Crystal, Symmetry, Method, Remark, Result
MoTl3NF5, P1, r2SCAN+U, -, shear modulus of elasticity 7 GPa; elastic modulus 20 GPa
BiTlO2, C2/c, r²SCAN, -, mass per unit volume 8.43 g/cc; ΔE vs. competing phases 20 meV per atom; cohesive energy Ec 3.56 eV per atom
Sc2MoC3, P-3m1, r²SCAN, -, mass per unit volume 5.31 g/cc; ΔE vs. competing phases 145 meV per atom; cohesive energy Ec 6.48 eV per atom; N(EF) 0.38 per eV per atom
Nb2BaO6, P4/mmm, r²SCAN, -, total magnetic moment per atom 0.0 μB per atom
RuCuO2, P2_1/m, r2SCAN+U, -, mass per unit volume 7.18 g/cc
U2Cr2C3, C2/m, "r2SCAN, for the best-conducting or the mean polarisation", above a zero of ε1 at 1.72 eV that is too damped to count, energy of the lowest-lying plasmon mode for the most conducting or the mean polarization 16.19 eV
Zn5O8H8Br6, P-1, r2SCAN+rVV10, -, shear modulus of elasticity 11 GPa; elastic modulus 30 GPa
α-BeCl2, Ibam, r2SCAN+rVV10, -, shear modulus of elasticity 8 GPa; elastic modulus 20 GPa